Ga2BN3 (space group Imm2), neutral gallium on the nitrogen site (next to 1 B), 30-atom cell, from the pure elements
functional: LDA
remark: doubtful: it includes the strain energy of another functional's geometry
E_form: 6.9 eV

In3AlP4 (space group R-3m)
functional: MS-PBEl
density of states N(E) averaged over approximately E_F ± 0.2 eV: 0.461 states/eV per atom

ScInSe2 (space group R-3m)
functional: r²SCANh
computed largest energy gap near the Fermi level: 0.794 eV
computed energy separation between the highest filled and lowest empty states: 0.794 eV

PtRh5 (space group P4/mmm)
functional: PBEsol
V/N: 14 Å³ per atom

(010)-oriented Hg5SeTe4 surface (space group Cm), 9.1 Å film
functional: vdW-DF3-opt2
remark: doubtful: the cells may differ in a second way, such as a distortion that only some of them made, so their differences needn't come from the stated change
computed band gap E_g: 0.6 eV

CsC2N2I3 (space group Pmmn), oxygen at the nitrogen position, 1 in 8
functional: r2SCAN
total spin moment m_s of the cell: 1 Bohr magnetons
largest on-site spin moment: 0.433 Bohr magnetons

Zn7Pd2Zr3 (space group C2/m), neutral missing palladium atom, 36-atom cell, from the pure elements
functional: r²SCAN+rVV10+SOC
remark: doubtful: it includes the strain energy of another functional's geometry
E_form: 1.9 eV

Ba2PtPd (space group P21/m), (010) surface, 6.9 Å film
functional: HSE06
remark: doubtful: the gap is so narrow that the bands may be crossed or inverted
computed band gap E_g: 0.1 eV